- intermetallic Y4PtNi3 [I4/mmm]: mBEEF (remark: doubtful: it includes the strain energy of another functional's geometry) heat of formation -0.6 eV/atom
- AgCl4 (silver chloride) [C2/m]: PET-MAD-S 1.6 (machine-learned potential) (remark: doubtful: it includes the strain energy of another functional's geometry) heat of formation -0.3 eV/atom
- intermetallic Ag2AuCu5 [Imma]: DFT (r2SCAN) heat of formation 0.0 eV/atom
- intermetallic Pt3CuSn6 [R-3m]: vdW-DF-C09 (remark: doubtful: it includes the strain energy of another functional's geometry) heat of formation -0.3 eV/atom
- La2CoIr3B4C2 [P4_2/mcm]: BEEF-vdW (remark: doubtful: it includes the strain energy of another functional's geometry) heat of formation -0.5 eV/atom
- W2Ir4CuNi [P4/nmm]: DFT (PBEsol) heat of formation -0.2 eV/atom
- intermetallic Fe7Ni [Pmmm]: DFT (r2SCAN) heat of formation 0.0 eV/atom
- intermetallic TaNi4Al5 [P4/mmm]: LAK (remark: doubtful: it includes the strain energy of another functional's geometry) heat of formation -0.6 eV/atom
- LiIrGe2O6 [R3]: MACE-MPA-0 (machine-learned potential) heat of formation -1.5 eV/atom
- Sn2Mg2SeTe3 [P3m1]: rev-vdW-DF2 heat of formation -0.4 eV/atom
- Mo4Au [Fmmm]: optB88-vdW (remark: doubtful: it includes the strain energy of another functional's geometry) heat of formation 0.1 eV/atom
- Y2ScAlN4 (yttrium scandium aluminum nitride) [Cmmm]: PET-OMAD-S (machine-learned potential) heat of formation -1.6 eV/atom